Calculated properties

When lutetium bismuth oxide (Lu2BiO2) in I4/mmm (external pressure of 2.5 GPa) is calculated with r²SCAN+SOC, the calculated band-gap energy is 0.0 eV. When Lu2BiO2 (ThCr2Si2 type, I4/mmm) at ambient pressure is measured, the band gap is 0 eV (a metal, no gap).